First-principles data

The (11-20) surface of Al1 As1 Ga2 P2 [P3m1, #156] (3.9 Å film) was studied in GGA-PBEsol, where its electron affinity (EA) equals 3.81 eV.

Within GGA-PBE, a Hf atom occupying a Zr lattice site in C15 ZrNi2 (1 in 8) is found to have a substitution energy E_sub of -0.17 eV.

The (010) surface of Ge1 Si5 [Imm2, #44] (5.8 Å film, hydrogen-capped) was studied in HSE06@PBE, where its E_vac − E_VBM equals 5.08 eV.

The (110) surface of Au1 In1 Sn2 [P4/mmm, #123] (7.3 Å film) was studied in r²SCAN, where its computed VBM–CBM gap equals 0.00 eV.

Within GGA-PBE, a neutral vacant As site (site 4 of 6) in Al5 As6 In2 P1 [P1, #1] (28-atom cell) is found to have an average nearest-neighbor outward relaxation at the defect site of -0.198 Å and a maximum host-atom displacement of 1.062 Å.

Within MACE-MPA-0+D3(BJ) (machine-learned potential), the (11-20) surface of CuPt-ordered InAlP2 (6.0 Å film) is found to have a γ_surf of 0.91 J/m^2.

An Ag atom occupying a Hg lattice site in Cd2 Hg1 Te3 [P3m1, #156] (1 in 4) was studied in GGA-PBEsol, where its computed HOMO-LUMO energy gap ΔE_HL equals 0.000 eV.

A C atom occupying a N lattice site (next to 3 Ta and 3 Ti) in N4 Nb2 Ta1 Ti1 [P3m1, #156] (under +1.5% of biaxial strain in the (0001) plane, 25% C) was studied in GGA-PBEsol, where its average DOS within approximately ±0.4 eV of the Fermi level equals 0.339 states/eV per atom.

Within HSE, the (010) surface of GaAl3PSb3 [Cm] (10.6 Å film) is found to have a computed VBM–CBM gap of 1.10 eV.

A neutral Ta vacancy in TaNbN2 [Imm2] (32-atom cell) was studied in r²SCAN, where its average DOS within approximately ±0.4 eV of the Fermi level equals 0.184 states/eV per atom.

Nb2Cd3Sb2P2 [Cmm2] was studied in LAK (remark: doubtful: it includes the strain energy of another functional's geometry), where its formation enthalpy equals 0.04 eV atom⁻¹.

Within MACE-MPA-0 (machine-learned potential), the (110) surface of N2 Ti1 Zr1 [P4/mmm, #123] (8.8 Å film) is found to have a γ_surf of 1.27 J/m^2.

Within DFT-LDA, the (010) surface of Mo1 W5 [Cmmm, #65] (20.2 Å film) (remark: doubtful: it includes the strain energy of another functional's geometry) is found to have a γ_surf of 3.86 J/m^2.

The (10-11) surface of Ba2 N1 [R-3m, #166] (6.7 Å film) was studied in GGA-PBEsol, where its average DOS within approximately ±0.2 eV of the Fermi level equals 0.522 states/eV per atom.

Within GGA-PBE, a sheet of WSTe [R3m] (1 layer) (remark: doubtful: it includes the strain energy of another functional's geometry) is found to have a formation enthalpy of -0.38 eV atom⁻¹.

A free-standing 2D crystal of Mo2 Se1 Te3 was studied in rSCAN, where its average DOS within approximately ±0.4 eV of the Fermi level equals 0.240 states/eV per atom.